Computed values

HSE06 run on InGaAs2 (P-4m2), Te migration by the vacancy mechanism, ordered zinc-blende, on As's site, paired with a vacancy of As, charge +2 (remark: The guest and the vacancy have formal charges of one sign, so they may repel, and be kept together only by the definition; In r2SCAN, at the highest saddle, a mostly filled level lies 0.22 eV above the host's conduction edge, so with that method's gap the defect may not hold this charge there) finished: E_mig within the (0 0 1) plane = 2.57 eV
r2SCAN run on zinc-blende cadmium telluride (F-43m), vacancy-mediated aluminum diffusion on the cadmium sublattice, charge state -1 finished: 3D migration energy barrier Em = 1.70 eV, highest transition-state energy among solute hops = 1.70 eV
RPA+ on HSE06's orbitals run on ZnSe, Sn migration by the interstitial mechanism, zinc-blende, charge 0 (remark: this method missed its lab check) finished: energy barrier for migration in three dimensions = 0.53 eV
CCSD(T) embedded in RPA+ run on zircon-type hafnium orthosilicate, migration of the potassium interstitial, charge state +1 (remark: this method missed its lab check) finished: migration energy along the [0 0 1] direction = 0.03 eV
HSE06 run on corundum aluminum oxide, migration of the tin interstitial, charge state +4 (remark: 1 of the search's elastic bands or relaxations gave no result, which could hide a lower path; In r2SCAN a form with the displaced host atom further from the guest, or the host further rearranged, lies up to 0.4 eV below the lowest compact form; r2SCAN's value in the smaller cell, where this and the later corrections are taken, differs from the larger cell's by 0.21 eV; this method missed its lab check) finished: energy barrier for migration in three dimensions = 3.81 eV
HSE06 on a learned potential's paths run on Cd4Te3Se (P-43m), Se migration by the interstitial mechanism, path: the easiest finished: barrier height for migration = 0.61 eV
r2SCAN run on monoclinic zirconium dioxide (P2_1/c), migration of the helium interstitial, charge state 0 finished: E_mig within the (1 0 0) plane = 1.62 eV, upper bound to the energy barrier for migration in three dimensions = 3.22 eV
HSE06 run on SiC (P63mc), P migration by the vacancy mechanism, 4H, on Si's site, paired with a vacancy of Si, charge +1 (remark: The program warned of excitonic_instability at the lowest form or on the highest hop, so an electronic state may not be the lowest; At the highest saddle the closed shell isn't the lowest electronic state; If the spin changes on the way, to 2 unpaired electrons, the barrier in r2SCAN could be as low as 5.53 eV; If the spin changes on the way, to 2 unpaired electrons, the barrier in HSE06 could be as low as 6.24 eV) finished: E_mig within the (0 0 1) plane = 6.94 eV, highest transition-state energy among solute hops = 6.94 eV